Calculated properties

formula & symmetry & case & functional & remark & result \\
\hline
(101) surface of α-cristobalite SiO₂ with 4.9 Q³ silanols per nm² & - & reaction O-Zr(NEtMe)3* + H2S → O-Zr(NEtMe)2(SH)* + HNEtMe (co-reactant's ligand exchange; following O-H* + Zr(NEtMe)4 → O-Zr(NEtMe)3* + HNEtMe; the grafted Zr is bonded to one O and one OH of the surface), 1.63 nm² cell & transition-state theory on HSE06-D3(BJ)//r²SCAN+rVV10 with a ωB97M-V cluster correction & r2SCAN+rVV10 missed its lab check on barriers & log10 of the rate of crossing the barrier in s⁻¹ (from the gas at 1 Torr, per free site, 400 °C) 4.8; log10 of the rate constant of crossing the barrier in s⁻¹ (from an intermediate, 100 °C) 1.7; log10 of the rate constant of crossing the barrier in s⁻¹ (from an intermediate, 200 °C) 3.5; log10 of the rate constant of crossing the barrier in s⁻¹ (from an intermediate, 300 °C) 4.7; log10 of the rate constant of crossing the barrier in s⁻¹ (from an intermediate, 400 °C) 5.5 \\
gaseous W(SiH2CH3)(CH3)5 & - & - & ωB97X-D3(BJ) & - & dipole moment 2.17 D \\
ordered Ga₀.₁₂₅Al₀.₈₇₅N & Cm & bromine dopant on a nitrogen site, an ordered alloy, on the 4b site with 3 Al + 1 Ga neighbours at a mean 1.90 Å & r²SCAN with HSE06 band edges & - & zero phonon line (hole capture at charge +1) 4.24 eV; relaxation energy (hole capture at charge +1) 1.26 eV; mean phonon energy (hole capture at charge +1) 71 meV; lower bound on the Huang Rhys factor (hole capture at charge +1) 17.6; classical barrier to nonradiative capture (hole capture at charge +1) 1.76 eV; emission width at 300 K (hole capture at charge +1) 0.75 eV \\
monoclinic hafnium(IV) oxide & P2₁/c & silicon dopant on a hafnium site complexed with a calcium dopant on a hafnium site, in its lowest form at each charge & r2SCAN & not checked against measurements & relaxation volume (charge -2, Fermi level at the valence band top) 10.9 Å³; relaxation volume (charge -2, Fermi level at the conduction band bottom) 9.2 Å³; slope of the formation energy with tensile biaxial strain in the (001) plane (charge -2, Fermi level at the valence band top) -118 meV/%; slope of the formation energy with tensile strain under uniaxial stress along [100] (charge -2, Fermi level at the valence band top) -193 meV/% \\
a 4-atom Sb cluster on bare β-Si3N4(0001) & - & lowest form found, unreacted with the surface & r²SCAN+rVV10 & this method missed its lab check; the surface is metastable, as it has a lower form & binding energy per atom against isolated adatoms (positive if bound) 0.90 eV; binding energy per atom against free atoms (positive if bound) 3.97 eV; energy to split into adsorbed clusters of 2 and 2 atoms 0.84 eV \\
α-quartz germanium(IV) oxide & P3₁21 & titanium at an interstitial site, in the lowest form on its migration path & DD-r²SCAN & not checked against measurements & relaxation volume (charge +2, Fermi level at the valence band top) 18.9 Å³; relaxation volume (charge +2, Fermi level at the conduction band bottom) 34.1 Å³ \\
iridium & Fm-3m & (111) cleavage with Ni replacing Ir atoms at the fracture plane, 3.91 Ni per nm² or 1 per 4 primitive cells of the plane, neutral cell, cut between atomic planes 2.22 Å apart & r²SCAN+rVV10 on r²SCAN geometries & not checked against measurements; r2SCAN probably overstates the clean faces' magnetism & change in the rigid work of separation per Ni atom (from the pure crystal's) 0.00 eV; peak traction (in rigid separation, estimated at r2SCAN's peak opening) 44.0 GPa; relative change in the peak traction (from the pure crystal's, estimated at r2SCAN's peak opening) -2.3 % \\
low-density amorphous InGaZnO₄ (5.24 g/cm³) & - & Zn atom (bonded to 4 O; 1.80 Å from the defect) at an O vacancy (charge +2; the missing O was bonded to 1 In, 1 Ga and 1 Zn; nearest metals Zn at 1.8 Å, In at 2.3 Å, Ga at 2.5 Å, Ga at 3.5 Å and In at 4.0 Å) & HSE06 on r²SCAN geometries & such values missed their lab check; a learned potential made the glass; includes a lasting rearrangement of the glass & quadrupole coupling C_Q of ⁶⁷Zn -23.6 MHz \\